LaFCl2 in R3m, +1.5% uniaxial strain along [1-100]
functional: HSE06+D3
remark: doubtful: two programs disagree under rev-vdW-DF2
calculated smallest direct gap: 6.191 eV

Cu₂Ti₃O₈ in No. 12
functional: r²SCAN
cell length a: 9.660 Å
b-axis lattice constant: 5.807 Å
c: 5.123 Å
ρ: 4.674 g/cc
⟨dNN⟩: 1.935 Å
conventional-cell β: 99.66 deg

Ir₇Pb in No. 225
functional: HSEsol
calculated band gap Eg: 0.00 eV

NaLiRu₂S₆ in No. 5
functional: MACE-MPA-0 (machine-learned potential)
cell volume per atom: 18.5 Å^3/atom

Sr₃Mg₄Y in No. 123
functional: SevenNet-l3i5 (machine-learned potential)
K0: 26 GPa

ScInGaAlAs₄ in No. 6
functional: PBEsol
effective mass of electrons: 0.08 m₀

TiMnPtIn in No. 216
functional: HSE06
remark: doubtful
largest local magnetic moment (spin contribution): 4.080 Bohr magnetons

CsTaAs2O8 in C2/m, +0.5% biaxial strain in the (010) plane
functional: HSE06
calculated band gap Eg: 5.09 eV

LiCuGa₂Te₄ in No. 121
functional: PBEsol
enthalpy of formation: -0.39 eV atom⁻¹

InSc3N4 in Imm2, on the lattice of GaSc3N4
functional: PET-MAD-S 1.6 (machine-learned potential)
K0: 203 GPa

Ti4Mo3 in Cm, +1% biaxial strain in the (010) plane
functional: HSE06
calculated band gap Eg: 0.00 eV

Mo₃Se₂S₂ in No. 12, cell parameters taken from Bi₃Se₂S₂
functional: r²SCAN
magnetic moment per atom: 1.43 μB per atom

CaLaY₂Te₄ in No. 74, Imma site ordering, fraction of unlike pairs = 46%
functional: HSE06
remark: doubtful: it includes the strain energy of another functional's geometry
enthalpy of formation: -1.66 eV atom⁻¹

PtPd in Pmmn
functional: PBEsol
polycrystalline shear wave velocity: 1.948 km/s
Debye characteristic temperature from elastic data: 267.1 K

ordered GaTe₀.₅S₀.₅ in No. 160
functional: r²SCAN+D3(BJ)
harmonic average of the effective mass of holes over crystal directions: 0.424 m₀

RbKGe₂H₆ in No. 6
functional: PBEsol
enthalpy of formation: -0.15 eV atom⁻¹